Computed values

Crystal, Case, Theory, Remark, Core-level O 1s binding-energy shift (relative to its element's mean in the defect-free film) [eV]
amorphous In-Zn-O with In:Zn = 2:1, "O atom (of a hydroxyl; neighbours Zn at 1.96 Å (which has 4 O), In at 2.18 Å (6 O); H at 0.979 Å; 0.98 Å from the defect) at interstitial H (charge +1; as a hydroxyl; nearest metals Zn at 2.4 Å, Zn at 2.5 Å, In at 2.6 Å, Zn at 2.6 Å and Zn at 3.0 Å)", HSE06 ΔSCF on r2SCAN geometries, "a learned potential made the glass; without the cell's charged background, about 0.2 eV higher per unit of positive charge", 1.48